Computed values

CsAsH (P-1) by HSE06 hybrid DFT → theoretical energy gap 1.23 eV
PtRu (P-6m2, hexagonal) by DFT (PBEsol) → average DOS within approximately ±0.2 eV of the Fermi level 1.362 states/eV per atom, average Fermi velocity 3.696 10⁵ m/s, polarization-averaged intraband plasma energy 6.798 eV, ħω_p,ab 6.876 eV, bare c-axis plasma frequency ω_p,c 6.638 eV, mean ρ_0 × λ over crystal directions 5.095 10⁻¹⁶ Ω m²
Hg4CdSeS2Te2 (Cm, monoclinic) by HSE06 hybrid DFT → formation energy -0.33 eV/atom
Ti3Si (Pmmn, orthorhombic) by HSE06 hybrid DFT → theoretical energy gap 0.00 eV
MnCoNiAl (F-43m) by PBEsol+DMFT → highest long-lived on-site d-electron moment in the paramagnetic (PM) phase 3.392 μB, max. instantaneous d moment 3.577 μB
SbAsTe3 (Cm) by rVV10 → formation energy -0.04 eV/atom
half-Heusler IrNbGe by WC → theoretical lowest direct band-gap energy E_dir 1.126 eV
AlGaScN3 (I4mm, tetragonal), under uniaxial strain of -1.6% in the [001] direction by r2SCAN meta-GGA → energy difference ΔE with respect to the unstrained lattice 2.323 meV per atom, uniaxial tensile stress (negative in compression) -4.721 GPa
BaInBO3F2 (P63/m) by r²SCAN+D4 → formation energy -2.96 eV/atom
inverse Heusler AlFeMn2 (F-43m, cubic) by r2SCAN meta-GGA → average DOS within approximately ±0.2 eV of the Fermi level 1.128 states/eV per atom, average Fermi velocity 2.521 10⁵ m/s, spin polarisation in the vicinity of the Fermi level -63.74 %, maximum spin magnetic moment on a single atom 3.509 μB
Sn2Ge7Si (P1, triclinic) by r2SCAN meta-GGA → directionally averaged hole effective mass (harmonic mean) 0.044 m_e, highest phonon frequency at q = 0 for the cell used in the calculation 374.6 1/cm, excess enthalpy over a mechanical mixture of I-4 Ge9Si and I-4 Sn9Si 23.86 meV per atom
beta-HfMo2O8 (C2/c), +1.5% uniaxial strain along [100] by PET-OMat-S (machine-learned potential) → frequency of the lowest Γ-point optical mode (negative values denote imaginary frequencies) 64.00 1/cm